Crystal & Symmetry & Theory & Result \\
\hline
CaLa2VO6 & P21/c & r²SCAN+U & rms displacement at 298 K (V, a) 0.063 Å; rms displacement at 298 K (V, b) 0.066 Å; rms displacement at 298 K (V, c) 0.064 Å; rms displacement at 298 K (O, a) 0.087 Å; rms displacement at 298 K (O, b) 0.089 Å; rms displacement at 298 K (O, c) 0.092 Å \\
SrCa2BiN & #123 & r²SCAN+rVV10 & rms displacement at 298 K (N, c) 0.081 Å; rms displacement at 298 K (N, perpendicular to c) 0.086 Å \\
Al2S3 & Cc & r2SCAN meta-GGA & rms displacement at 298 K (Al, a) 0.101 Å; rms displacement at 298 K (Al, b) 0.101 Å; rms displacement at 298 K (Al, c) 0.094 Å; rms displacement at 298 K (S, a) 0.104 Å; rms displacement at 298 K (S, b) 0.105 Å; rms displacement at 298 K (S, c) 0.104 Å \\
AgCuGa2Se4 & #82 & r2SCAN meta-GGA & rms displacement at 298 K (Ag, c) 0.156 Å; rms displacement at 298 K (Ag, perpendicular to c) 0.155 Å; rms displacement at 298 K (Cu, c) 0.142 Å; rms displacement at 298 K (Cu, perpendicular to c) 0.141 Å; rms displacement at 298 K (Ga, c) 0.102 Å; rms displacement at 298 K (Ga, perpendicular to c) 0.106 Å \\